{"compound": "LiCu2VS4", "space_group": "P-42m", "method": "BLYP", "formation energy from the elements [eV/atom]": -0.88}
{"compound": "ScIn₂Al₃N₆", "space_group": "P3m1, #156", "method": "RPBE", "remark": "doubtful: it includes the strain energy of another functional's geometry", "formation energy from the elements [eV/atom]": -0.69}
{"compound": "Ir₃Ni₂", "space_group": "C2/m, #12", "method": "SevenNet-l3i5 (machine-learned potential)", "formation energy from the elements [eV/atom]": 0.03}
{"compound": "Ta₃Br₄Cl₄", "system": "2D slab", "method": "PET-OMAD-S (machine-learned potential)", "formation energy from the elements [eV/atom]": -1.16}
{"compound": "ordered GaP₀.₈Sb₀.₁As₀.₁", "space_group": "Pm, #6", "method": "MACE-MPA-0 (machine-learned potential)", "formation energy from the elements [eV/atom]": -0.37}
{"compound": "ordered In₀.₈Al₀.₂Sb₀.₄As₀.₆", "space_group": "C2, #5", "method": "DFT (PBE)", "formation energy from the elements [eV/atom]": -0.21}
{"compound": "antiperovskite Ca₃NP", "space_group": "Pnma, #62", "method": "rev-vdW-DF2", "remark": "doubtful: it includes the strain energy of another functional's geometry", "formation energy from the elements [eV/atom]": -1.20}
{"compound": "ordered CuS₀.₅Se₀.₅", "space_group": "P3m1, #156", "method": "DFT (PBEsol)", "formation energy from the elements [eV/atom]": -0.15}
{"compound": "tantalum(IV) selenide", "space_group": "P6₃/mmc, #194", "method": "PBE+D3(BJ)", "formation energy from the elements [eV/atom]": -0.81}
{"compound": "Ta2NbN3", "space_group": "P-6", "method": "LAK", "remark": "doubtful: it includes the strain energy of another functional's geometry", "formation energy from the elements [eV/atom]": -1.24}
{"compound": "nickel hexathiohypodiphosphate", "space_group": "C2/m, #12", "method": "SevenNet-0 (machine-learned potential)", "remark": "not the ground state; doubtful: it includes the strain energy of another functional's geometry", "formation energy from the elements [eV/atom]": -0.21}
{"compound": "Ti₃Co₃Si₂Ge", "space_group": "P6̄, #174", "method": "SCAN", "remark": "doubtful: it includes the strain energy of another functional's geometry", "formation energy from the elements [eV/atom]": -0.72}
{"compound": "PtNi₄Al₅", "space_group": "P4/mmm, #123", "method": "DFT (PBE)", "remark": "doubtful: it includes the strain energy of another functional's geometry", "formation energy from the elements [eV/atom]": -0.69}
{"compound": "ordered Ge₀.₃Si₀.₇", "space_group": "Imm2, #44", "method": "DFT-LDA", "formation energy from the elements [eV/atom]": 0.01}
{"compound": "RuCoPtNi", "space_group": "P4mm, #99", "method": "MACE-MPA-0 (machine-learned potential)", "formation energy from the elements [eV/atom]": 0.03}
{"compound": "As₃SbSe₃Te₃", "system": "2D slab", "method": "SevenNet-0+D3(BJ) (machine-learned potential)", "formation energy from the elements [eV/atom]": -0.04}
{"compound": "PtCu", "space_group": "C2/m, #12", "method": "DFT (PBEsol)", "formation energy from the elements [eV/atom]": -0.11}
{"compound": "Ga₂AlSbAs₂", "space_group": "I4̄m2, #119", "method": "optB88-vdW", "remark": "doubtful: it includes the strain energy of another functional's geometry", "formation energy from the elements [eV/atom]": -0.32}
{"compound": "ordered Sn₀.₅Ge₀.₁₂₅Si₀.₃₇₅", "space_group": "Pmm2, #25", "method": "DFT-LDA", "remark": "doubtful: it includes the strain energy of another functional's geometry", "formation energy from the elements [eV/atom]": 0.14}
{"compound": "MgGe₅O₆", "space_group": "Pmm2, #25", "method": "rev-vdW-DF2", "remark": "doubtful: it includes the strain energy of another functional's geometry", "formation energy from the elements [eV/atom]": -1.44}
{"compound": "β-MoB2", "space_group": "R-3m", "method": "PET-OMat-S (machine-learned potential)", "formation energy from the elements [eV/atom]": -0.44, "experiment": "MoB2 (phase not stated): formation enthalpy = -23 kcal/mol (298 K)"}
{"compound": "ordered ScHf₂.₅Zr₀.₅N", "space_group": "Amm2, #38", "method": "PET-OMat-S (machine-learned potential)", "formation energy from the elements [eV/atom]": -0.72}
{"compound": "Ti₃GeAs₄O₂", "space_group": "P1, #1", "method": "MACE-MPA-0 (machine-learned potential)", "remark": "doubtful", "formation energy from the elements [eV/atom]": -1.00}
{"compound": "FeB-type titanium monosilicide", "space_group": "Pnma, #62", "method": "DFT (PBE)", "remark": "doubtful: it includes the strain energy of another functional's geometry", "formation energy from the elements [eV/atom]": -0.75, "experiment": "formation enthalpy = -39.2 kcal/mol (298 K)"}